Computed values

Crystal & System & Method & Remark & Number of vacant O sites left & Number of vacant Si sites left \\
\hline
silicon(IV) oxide & Si primary knock-on atom (PKA), α-quartz structure, bonded to 4 O, 180-atom cell at 0 K, kicked about 3° off the line of one of its bonds, away from that neighbour, 66° from pointing at a bonded neighbour, 68° from the c axis, on a line that passes 1.4 Å from the Si atom 4.7 Å ahead, one trajectory after a recoil of 39.1 eV & r²SCAN molecular dynamics & may depend on what counts as a vacant site & 0.00 & 0.00 \\